| compound | space group | system | measured | method | remark | result |
|---|---|---|---|---|---|---|
| Ni₂B | I4/mcm | Cu_{Ni}, 1 in 16 | - | DFT-PBEsol | - | substitution energy E_sub 0.58 eV |
| NaTiO₂ | R3m | Zr_{Ti}, 1 in 7 | - | DFT-r2SCAN | - | a-axis lattice constant 2.989 Å; unit-cell parameter c 16.92 Å; average distance from the dopant site to its 6 nearest neighbors 2.111 Å; ΔV_atom/V_atom 3.086 % |
| CsH2PO4 | P21/m | neutral O interstitial, 32-atom cell | - | DFT-r2SCAN | - | total magnetization of the cell 2 Bohr magnetons |
| Mo₃SnS₈ | P6̄m2 | Vac_{Mo}× (site 1 of 2), 36-atom cell | - | r2SCAN+D3(BJ) | - | DOS within ~0.4 eV of E_F 0.097 states/eV per atom |
| Ga2AlN2P | Cm | As substituting for P (site 1 of 2), 1 in 6 | - | SCAN | doubtful: it includes the strain energy of another functional's geometry | substitution energy E_sub 0.74 eV |
| hexagonal diamond Sn | P6₃/mmc | (0001) facet, 15.1 Å film, hydrogen-capped | - | vdW-DF-C09 | - | work function 4.49 eV |
| Ta₂O₅ | Pmmn | (010) facet, 19.7 Å film | - | DFT-PBEsol | - | ionization energy 5.60 eV |
| PbSi5Ge3C3 | Cm | - | - | PET-MAD-S 1.6 (machine-learned potential) | - | modulus of rigidity (Hill average) 60.52 GPa; Hill-averaged Young's modulus 151.8 GPa; largest normal-mode wavenumber at the simulation cell's Brillouin-zone center 772.0 1/cm; energy of mixing ΔE_mix (reference states: PbSi₅Ge₆ and PbSi₅C₆, both in space group Cm) 277.7 meV per atom; isotropic Poisson ratio (VRH) 0.254; v_L (polycrystal) 6.058 km s⁻¹ |
| BaPbZr₂O₆ | Pmm2 | - | - | SevenNet-0 (machine-learned potential) | - | incompressibility 128 GPa |
| PtAl₂ | I4/mmm | Ag_{Pt}, under +1% of biaxial strain in the (001) plane, 1 in 8 | - | DFT-PBE | doubtful: it includes the strain energy of another functional's geometry | substitution energy E_sub 2.60 eV |
| MgZnTe₂ | R3m | Al_{Zn} (site 1 of 2), 1 in 8 | - | r2SCAN+D3(BJ)-ATM | doubtful: it includes the strain energy of another functional's geometry | substitution energy E_sub 1.37 eV |
| Na₂Cu₄S₃ | C2/m | Vac_{Na}× (13-fold site), 36-atom cell, from the pure elements | - | DFT-r2SCAN | - | formation energy 1.88 eV |
| SiGe | Cm | Vac_{Ge}× (next to 1 Ge and 3 Si), 36-atom cell | - | DFT-PBE | - | average outward breathing displacement of the defect's nearest neighbours -0.190 Å; maximum change in position of a host atom 0.279 Å |
| chalcopyrite AgGaS2 | I-42d | (110) surface, 10.0 Å film | bulk AgGaS2 (chalcopyrite, I-42d): band gap 2.7 eV (298 K) | PBE0@PBE | - | calculated band gap 3.56 eV |
| In₂GaAlSb₄ | P3m1 | Zn_{In} (site 1 of 2), under -2.4% of biaxial strain in the (0001) plane (on the ordered crystal's own axes), 1 in 8 | - | DFT-PBE | doubtful: it includes the strain energy of another functional's geometry | substitution energy E_sub -0.26 eV |
| LaVN₂F₂ | Imma | (110) facet, 5.3 Å film | - | DFT-PBEsol | - | surface energy σ 0.58 J/m² |